Computed values

DFT (PBEsol) gives NaCuHgSnSSe3 (P1) an E_f of -0.4 eV/atom.
HSE06 hybrid DFT gives cesium lithium sulfide (CsLiS2) (Imm2) an E_f of -0.9 eV/atom.
HSE06 hybrid DFT gives Ca3Mg3In2 intermetallic (P-62m) (remark: doubtful: it includes the strain energy of another functional's geometry) an E_f of -0.2 eV/atom.
DFT-LDA gives scandium vanadium nitride (ScV2N) (Cmmm) an E_f of -0.9 eV/atom.
DFT (PBEsol) predicts that Zr3CuPtNiAl3 (P-6) has an E_f of -0.7 eV/atom.
r2SCAN meta-GGA predicts that calcium barium bromide (CaBa2Br6) (R-3m) (remark: doubtful: it includes the strain energy of another functional's geometry) has an E_f of -2.5 eV/atom.
PET-MAD-S 1.6 (machine-learned potential) predicts that calcium hafnium zirconium antimonide (Ca3HfZr2Sb6) (Cm) has an E_f of -0.9 eV/atom.
PET-OMat-S (machine-learned potential) gives TaNb3AsN3 (Pmm2) an E_f of -0.8 eV/atom.
r2SCAN meta-GGA predicts that SrNi2Si2N (I4/mmm) has an E_f of -0.8 eV/atom.
DFT-LDA gives TaTi2SiC4 (P3m1) (remark: doubtful: it includes the strain energy of another functional's geometry) an E_f of 0.0 eV/atom.
rVV10 gives FeC2N2S2 (C2/m) (remark: not the ground state) an E_f of 0.1 eV/atom.
MACE-MPA-0 (machine-learned potential) gives rubidium potassium lithium arsenide (RbKLiAs) (P2_1/m) an E_f of -0.4 eV/atom.
DFT-LDA gives gallium aluminum sulfide (GaAlS3) (R32) an E_f of -1.0 eV/atom.
HSE06 hybrid DFT predicts that FeGa (Pm-3m) (remark: doubtful: the run may have ended in a false, metastable or unconverged electronic or spin state) has an E_f of 0.2 eV/atom.
TM predicts that rubidium vanadium telluride (RbVTe3) (C222_1) has an E_f of -0.6 eV/atom.
r2SCAN+D3(BJ)-ATM gives HZO (Pc) (remark: doubtful: it includes the strain energy of another functional's geometry) an E_f of -3.8 eV/atom.
RPA@r2SCAN gives CrRh2 intermetallic (P6_3/mmc) (remark: doubtful: it includes the strain energy of another functional's geometry) an E_f of -0.1 eV/atom.
TM predicts that MoWS6 (P4cc) (remark: doubtful: it includes the strain energy of another functional's geometry) has an E_f of -0.3 eV/atom.
r2SCAN meta-GGA gives hafnium aluminum carbide (Hf2AlC) (R3m) an E_f of -0.8 eV/atom.
HSE06 hybrid DFT predicts that Rh2InSn (P4/mmm) has an E_f of -0.6 eV/atom.
DFT (PBEsol) gives Ti4CuAlN2 (P-6m2) an E_f of -1.1 eV/atom.
LAK gives CuAl3P2Se2 (P-4m2) (remark: doubtful: it includes the strain energy of another functional's geometry) an E_f of -0.7 eV/atom.
DFT (PBEsol) gives HfSi2C3 (P3m1) an E_f of -0.1 eV/atom.
TPSS gives Hf3ZrCN3 (I4mm) (remark: doubtful: it includes the strain energy of another functional's geometry) an E_f of -1.7 eV/atom.
MS2 predicts that CaLiScIn intermetallic (F-43m) has an E_f of -0.2 eV/atom.
PET-OMat-S (machine-learned potential) predicts that vanadium manganese arsenide (VMnAs) (P4/nmm) has an E_f of -0.3 eV/atom.
r2SCAN meta-GGA predicts that barium gallium arsenide (BaGa2As2) (R-3m) has an E_f of -0.8 eV/atom.
WC predicts that manganese beryllium zinc oxide (MnBeZn2O4) (I-42m) (remark: doubtful: it includes the strain energy of another functional's geometry) has an E_f of -1.7 eV/atom.
MACE-MPA-0 (machine-learned potential) predicts that yttrium nickel indium silicide (YNiInSi2) (I-4m2) has an E_f of -0.4 eV/atom.
DFT-LDA gives CdGePAs (I212121) an E_f of -0.1 eV/atom.
DFT (PBEsol) gives BaCaH2O2At2 (Cm) an E_f of -1.9 eV/atom.
DFT (PBEsol) predicts that Ga5Al3P5As3 (P3m1) has an E_f of -0.4 eV/atom.